OH-terminated a-InGaZnO₄, reconstructed, then dosed with HF at 3.4 nm⁻², recoil ejection of ZnF from the surface, outward-normal kick to the whole ZnF group incl. shared ligands, 3 Zn-O and 1 F-Zn bonds to the surface, Zn 1.29 Å below the highest atom, 1.16 nm² cell, 0 K / r²SCAN molecular dynamics (remark: not checked against measurements; a learned potential made the glass) / outward kinetic energy left to the ZnF(OH) once it has escaped (estimated after a recoil of 10.21 eV): 1.18 eV / outward kinetic energy left to the ZnF(OH) once it has escaped (estimated after a recoil of 11.22 eV): 1.80 eV